Simulation summary

formula & symmetry & system & theory & result \\
\hline
WAs2 & I4/mcm & - & r2SCAN & density 10.99 g cm⁻³; average nearest-neighbor distance 2.557 Å; a 5.928 Å; c 5.738 Å; average of the 5 shortest interatomic distances from the As site 2.641 Å \\
Sr3Hf2S7 & I4/mmm & - & HSE06 & density 4.683 g cm⁻³; average nearest-neighbor distance 2.623 Å; a 4.922 Å; c 24.71 Å; average first-shell bond length around the Sr site 3.369 Å \\
PtGe2O4 & P2_1/c & - & r²SCAN+rVV10 & density 8.080 g cm⁻³; average nearest-neighbor distance 1.879 Å; a 4.879 Å; lattice parameter b 5.937 Å; c 6.350 Å; ∠(a, c) of the conventional cell 115.4 ° \\
Ni5TiS2 & I4/mmm & - & r²SCAN+rVV10 & density 6.205 g cm⁻³; average nearest-neighbor distance 2.280 Å; a 3.556 Å; c 17.16 Å; average of the 12 shortest interatomic distances from the Ti site 2.521 Å \\
Al5Zn & Pmma & - & r2SCAN & density 3.491 g cm⁻³; average nearest-neighbor distance 2.712 Å; a 8.978 Å; lattice parameter b 2.753 Å; c 7.709 Å; average first-shell bond length around the Al site 2.843 Å \\
Sn2ZnBi2 & I4/mmm & - & r2SCAN & density 8.186 g cm⁻³; average nearest-neighbor distance 3.056 Å; a 4.094 Å; c 17.44 Å; average of the 8 shortest interatomic distances from the Zn site 3.285 Å \\
Zn8SeTe7 & Fmm2 & - & r2SCAN & density 5.589 g cm⁻³; average nearest-neighbor distance 2.588 Å; a 8.567 Å; lattice parameter b 17.13 Å; c 12.11 Å; average of the 4 shortest interatomic distances from the Zn site 2.623 Å \\
Hg2Cd2S3Te & P4mm & - & r2SCAN & density 7.368 g cm⁻³; average nearest-neighbor distance 2.645 Å; a 3.848 Å; c 12.93 Å; average of the 6 shortest interatomic distances from the Hg site 2.948 Å \\
MgCdS2 & Amm2 & - & HSE06 & density 3.237 g cm⁻³; average nearest-neighbor distance 2.465 Å; a 4.321 Å; lattice parameter b 8.726 Å; c 10.93 Å; average of the 4 shortest interatomic distances from the S site 2.520 Å \\
CdRhCo2C & P4/mmm & - & PBEsol & density 9.793 g cm⁻³; average nearest-neighbor distance 2.087 Å; a 3.818 Å; c 4.015 Å; average of the 12 shortest interatomic distances from the Cd site 2.747 Å \\
CaMgAg3AuIn2 & R3m & R3m chemical order, 17% hetero-pairs & PBEsol & density 8.554 g cm⁻³; average nearest-neighbor distance 2.836 Å; a 4.767 Å; c 48.21 Å \\
Ti3CrSe8 & P-3m1 & - & r²SCAN+rVV10 & density 5.283 g cm⁻³; average nearest-neighbor distance 2.532 Å; a 7.039 Å; c 6.060 Å; average of the 6 shortest interatomic distances from the Ti site 2.545 Å \\